{"compound": "WV8", "space_group": "I4/mmm", "system": "(101) slab, 8.5 Å film", "method": "HSEsol", "theoretical band gap [eV]": 0.00}
{"compound": "Al2Ga2Yb", "space_group": "I4/mmm", "system": "(100) slab, 4.1 Å film", "method": "HSE", "remark": "doubtful", "density of states within about 0.2 eV of the Fermi level [states/eV per atom]": 0.423}
{"compound": "Pb2SeTe", "space_group": "Pmmn", "system": "neutral antisite Pb on the Te sublattice, 32-atom cell, from the pure elements", "method": "SCAN", "remark": "doubtful: it includes the strain energy of another functional's geometry", "formation energy [eV]": 1.86}
{"compound": "Pt6CoFe", "space_group": "Fm-3m", "method": "HSE", "formation energy [eV per atom]": -0.43}
{"compound": "Bi3Sn4In4Sb", "space_group": "P-43m", "method": "rMS-RPBEl", "formation energy [eV per atom]": 0.09}
{"compound": "In4AlGa3N2As6", "space_group": "Cm", "method": "PET-OMat-S (machine-learned potential)", "shear modulus (Hill average) [GPa]": 35.01, "Young's modulus (Hill average) [GPa]": 88.98, "highest zone-centre vibration of the computed cell [cm⁻¹]": 585.1, "energy of mixing from In2Al2NAs3 and In2Ga2NAs3 in the Pmm2 structure [meV/atom]": 0.497, "Poisson's ratio (Hill average)": 0.271, "longitudinal speed of sound in a polycrystal [km/s]": 4.554}
{"compound": "Au2TlKTe2", "space_group": "P-3m1", "system": "neutral missing Au atom, 24-atom cell", "method": "r²SCAN", "mean outward shift of the defect site's first shell of neighbours [Å]": -0.088, "largest shift of a host atom [Å]": 0.194}
{"compound": "TiNb4Ge3", "space_group": "I4/mcm", "system": "(101) surface, 4.5 Å film", "method": "GGA-PBEsol", "work function [eV]": 4.12}